Simulation summary

At the r2SCAN meta-GGA level, fcc Tl (r²SCAN geometry) (remark: the lattice has imaginary phonons at 295 K in one or more functionals) shows a ballistic conductance per area (across the (001) plane) of 0.926 ×10¹⁵ S/m², a ballistic conductance per area (across the (110) plane) of 0.896 ×10¹⁵ S/m² and a ballistic conductance per area (across the (111) plane) of 0.950 ×10¹⁵ S/m².
At the r2SCAN meta-GGA level, P2Rh2Sr (space group I4/mmm) (r²SCAN geometry) shows a ballistic conductance per area (across the (001) plane) of 0.443 ×10¹⁵ S/m², a ballistic conductance per area (across the (100) plane) of 0.548 ×10¹⁵ S/m², a ballistic conductance per area (across the (110) plane) of 0.584 ×10¹⁵ S/m², a ballistic conductance per area (across the (101) plane) of 0.549 ×10¹⁵ S/m² and a ballistic conductance per area (across the (111) plane) of 0.583 ×10¹⁵ S/m².
According to DFT (PBEsol), GeIrLu (space group Pnma) (crystal structure from r2SCAN, cell edges b, a, c in order of increasing length) has a ballistic conductance per area (across the (001) plane) of 0.218 ×10¹⁵ S/m², a ballistic conductance per area (across the (100) plane) of 0.197 ×10¹⁵ S/m², a ballistic conductance per area (across the (010) plane) of 0.259 ×10¹⁵ S/m², a ballistic conductance per area (across the (110) plane) of 0.244 ×10¹⁵ S/m², a ballistic conductance per area (across the (101) plane) of 0.220 ×10¹⁵ S/m² and a ballistic conductance per area (across the (011) plane) of 0.268 ×10¹⁵ S/m².
According to HSE06 hybrid DFT, HgLaPd (space group P-62m) (r²SCAN geometry) has a ballistic conductance per area (across the (0001) plane) of 0.532 ×10¹⁵ S/m², a ballistic conductance per area (across the (10-10) plane) of 0.329 ×10¹⁵ S/m², a ballistic conductance per area (across the (11-20) plane) of 0.330 ×10¹⁵ S/m² and a ballistic conductance per area (across the (10-11) plane) of 0.496 ×10¹⁵ S/m².
At the LAK level, Ba2Ge4Ir4Mg (space group Cmcm) (crystal structure from r2SCAN, cell edges b, a, c in order of increasing length) shows a ballistic conductance per area (across the (001) plane) of 0.276 ×10¹⁵ S/m², a ballistic conductance per area (across the (100) plane) of 0.264 ×10¹⁵ S/m², a ballistic conductance per area (across the (010) plane) of 0.0826 ×10¹⁵ S/m², a ballistic conductance per area (across the (110) plane) of 0.159 ×10¹⁵ S/m², a ballistic conductance per area (across the (101) plane) of 0.272 ×10¹⁵ S/m² and a ballistic conductance per area (across the (011) plane) of 0.161 ×10¹⁵ S/m².
According to DFT (PBEsol), Li7Sn2 (space group Cmmm) (r2SCAN structure, axes c < a < b) has a ballistic conductance per area (across the (001) plane) of 0.223 ×10¹⁵ S/m², a ballistic conductance per area (across the (100) plane) of 0.153 ×10¹⁵ S/m², a ballistic conductance per area (across the (010) plane) of 0.0876 ×10¹⁵ S/m², a ballistic conductance per area (across the (110) plane) of 0.137 ×10¹⁵ S/m², a ballistic conductance per area (across the (101) plane) of 0.220 ×10¹⁵ S/m² and a ballistic conductance per area (across the (011) plane) of 0.218 ×10¹⁵ S/m².
According to LAK, LaPd2Sb2 (space group P4/nmm) (r²SCAN geometry) has a ballistic conductance per area (across the (001) plane) of 0.264 ×10¹⁵ S/m², a ballistic conductance per area (across the (100) plane) of 0.389 ×10¹⁵ S/m², a ballistic conductance per area (across the (110) plane) of 0.374 ×10¹⁵ S/m², a ballistic conductance per area (across the (101) plane) of 0.382 ×10¹⁵ S/m² and a ballistic conductance per area (across the (111) plane) of 0.369 ×10¹⁵ S/m².
At the r2SCAN meta-GGA level, AlAuCa (space group Pnma) (crystal structure from r2SCAN, cell edges b, a, c in order of increasing length) shows a ballistic conductance per area (across the (001) plane) of 0.358 ×10¹⁵ S/m², a ballistic conductance per area (across the (100) plane) of 0.310 ×10¹⁵ S/m², a ballistic conductance per area (across the (010) plane) of 0.406 ×10¹⁵ S/m², a ballistic conductance per area (across the (110) plane) of 0.390 ×10¹⁵ S/m², a ballistic conductance per area (across the (101) plane) of 0.348 ×10¹⁵ S/m² and a ballistic conductance per area (across the (011) plane) of 0.414 ×10¹⁵ S/m².
According to LAK, Y3In5 (space group Cmcm) (r2SCAN structure, axes b < a < c) has a ballistic conductance per area (across the (111) plane) of 0.313 ×10¹⁵ S/m².
At the LAK level, B4CoSc (space group Pbam) (after r2SCAN structural relaxation, unit cell with c < a < b) shows a ballistic conductance per area (across the (001) plane) of 0.365 ×10¹⁵ S/m², a ballistic conductance per area (across the (100) plane) of 0.410 ×10¹⁵ S/m², a ballistic conductance per area (across the (010) plane) of 0.394 ×10¹⁵ S/m², a ballistic conductance per area (across the (110) plane) of 0.412 ×10¹⁵ S/m², a ballistic conductance per area (across the (101) plane) of 0.376 ×10¹⁵ S/m² and a ballistic conductance per area (across the (011) plane) of 0.366 ×10¹⁵ S/m².
At the LAK level, Ni12P7Zr2 (space group P-6) (r²SCAN geometry) shows a ballistic conductance per area (across the (0001) plane) of 0.257 ×10¹⁵ S/m², a ballistic conductance per area (across the (10-10) plane) of 0.141 ×10¹⁵ S/m², a ballistic conductance per area (across the (11-20) plane) of 0.140 ×10¹⁵ S/m² and a ballistic conductance per area (across the (10-11) plane) of 0.246 ×10¹⁵ S/m².
At the r²SCAN + SOC level, Al3Ni5 (space group Cmmm) (cell chosen so that a < b) (remark: not checked against measurements) shows a ballistic conductance per area (across the (111) plane) of 0.618 ×10¹⁵ S/m² and a ballistic conductance per area (mean over all planes) of 0.596 ×10¹⁵ S/m².
According to r2SCAN meta-GGA, LuAlB4 (space group Pbam) (r2SCAN structure, axes c < a < b) has a ballistic conductance per area (across the (111) plane) of 0.411 ×10¹⁵ S/m².
At the HSE06 hybrid DFT level, Al2CuMg (space group Cmcm) (r²SCAN geometry, a < c < b setting) shows a ballistic conductance per area (across the (001) plane) of 0.660 ×10¹⁵ S/m², a ballistic conductance per area (across the (100) plane) of 0.623 ×10¹⁵ S/m², a ballistic conductance per area (across the (010) plane) of 0.492 ×10¹⁵ S/m², a ballistic conductance per area (across the (110) plane) of 0.620 ×10¹⁵ S/m², a ballistic conductance per area (across the (101) plane) of 0.668 ×10¹⁵ S/m² and a ballistic conductance per area (across the (011) plane) of 0.635 ×10¹⁵ S/m².
According to DFT (PBEsol), B2LuRu3 (space group P6/mmm) (r²SCAN geometry) has a ballistic conductance per area (across the (0001) plane) of 0.767 ×10¹⁵ S/m², a ballistic conductance per area (across the (10-10) plane) of 0.571 ×10¹⁵ S/m², a ballistic conductance per area (across the (11-20) plane) of 0.569 ×10¹⁵ S/m² and a ballistic conductance per area (across the (10-11) plane) of 0.734 ×10¹⁵ S/m².
At the HSE06 hybrid DFT level, LuNiP (space group P63/mmc) (r²SCAN geometry) shows a ballistic conductance per area (across the (0001) plane) of 0.407 ×10¹⁵ S/m², a ballistic conductance per area (across the (10-10) plane) of 0.393 ×10¹⁵ S/m², a ballistic conductance per area (across the (11-20) plane) of 0.388 ×10¹⁵ S/m² and a ballistic conductance per area (across the (10-11) plane) of 0.394 ×10¹⁵ S/m².
According to HSE06 hybrid DFT, C14 Laves phase KNa2 (r²SCAN geometry) (remark: a lower, magnetic state may exist) has a ballistic conductance per area (across the (0001) plane) of 0.311 ×10¹⁵ S/m², a ballistic conductance per area (across the (10-10) plane) of 0.313 ×10¹⁵ S/m², a ballistic conductance per area (across the (11-20) plane) of 0.315 ×10¹⁵ S/m² and a ballistic conductance per area (across the (10-11) plane) of 0.329 ×10¹⁵ S/m².
According to DFT (PBEsol), Pd16S7 (space group I-43m) (r²SCAN geometry) has a ballistic conductance per area (across the (001) plane) of 0.286 ×10¹⁵ S/m², a ballistic conductance per area (across the (110) plane) of 0.285 ×10¹⁵ S/m² and a ballistic conductance per area (across the (111) plane) of 0.279 ×10¹⁵ S/m².
At the r2SCAN meta-GGA level, LaZn4 (space group Cmcm) (r2SCAN structure, axes c < a < b) shows a ballistic conductance per area (across the (111) plane) of 0.454 ×10¹⁵ S/m².
At the r2SCAN meta-GGA level, PtHg4 (space group Im-3m) (r2SCAN structure) shows a ballistic conductance per area (across the (001) plane) of 0.219 ×10¹⁵ S/m², a ballistic conductance per area (across the (110) plane) of 0.222 ×10¹⁵ S/m² and a ballistic conductance per area (across the (111) plane) of 0.232 ×10¹⁵ S/m².
At the r²SCAN + SOC level, AsLuPt (space group P63/mmc) (r²SCAN geometry) shows a ballistic conductance per area (across the (0001) plane) of 0.344 ×10¹⁵ S/m², a ballistic conductance per area (across the (10-10) plane) of 0.184 ×10¹⁵ S/m², a ballistic conductance per area (across the (11-20) plane) of 0.178 ×10¹⁵ S/m² and a ballistic conductance per area (across the (10-11) plane) of 0.212 ×10¹⁵ S/m².
According to HSE06 hybrid DFT, BCMo2 (space group Cmcm) (after r2SCAN structural relaxation, unit cell with c < a < b) (remark: the lattice has imaginary phonons at 295 K in one or more functionals) has a ballistic conductance per area (across the (111) plane) of 0.745 ×10¹⁵ S/m².
According to LAK, cubic CTi2 (r²SCAN geometry) has a ballistic conductance per area (across the (001) plane) of 0.280 ×10¹⁵ S/m², a ballistic conductance per area (across the (110) plane) of 0.290 ×10¹⁵ S/m² and a ballistic conductance per area (across the (111) plane) of 0.305 ×10¹⁵ S/m².
At the HSE06 hybrid DFT level, Sr4In2N (space group I41/amd) (r2SCAN structure) shows a ballistic conductance per area (across the (001) plane) of 0.0475 ×10¹⁵ S/m², a ballistic conductance per area (across the (100) plane) of 0.207 ×10¹⁵ S/m², a ballistic conductance per area (across the (110) plane) of 0.214 ×10¹⁵ S/m², a ballistic conductance per area (across the (101) plane) of 0.205 ×10¹⁵ S/m² and a ballistic conductance per area (across the (111) plane) of 0.213 ×10¹⁵ S/m².